DFT results

Crystal  Space group  System  Functional  Result
CaTlSbCl6  P312, #149  (11-20) surface, 7.0 Å thick film  HSEsol  electron affinity 3.23 eV
Ga5AlN3P3  Cm  neutral P vacancy (site 1 of 3), 36-atom cell, from the pure elements  r2SCAN+rVV10  E_f 2.78 eV
Zr2CuAg3Si4 (zirconium copper silver silicide)  C222, #21  -  r²SCAN  ΔEf -0.23 eV per atom
La2Te3MoO12  Pnma  Bi substituting for Te (6-fold site), 1 in 12  HSE  a-axis length 7.433 Å; b lattice parameter 11.72 Å; lattice constant c 13.70 Å; average nearest-neighbor distance at the 2-coordinate dopant site 2.036 Å; change in average atomic volume 0.661 %